GeGaAsTe (space group P3m1) by PBEsol on HSE06 bands with spin–orbit coupling -> electron mobility at 300 K (mean over directions) 2432 cm²/(V s), electron mobility at 300 K (in the basal plane) 2326 cm²/(V s), electron mobility at 300 K (along c) 2643 cm²/(V s), hole mobility at 300 K (mean over directions) 1269 cm²/(V s), hole mobility at 300 K (in the basal plane) 764.9 cm²/(V s), hole mobility at 300 K (along c) 2277 cm²/(V s)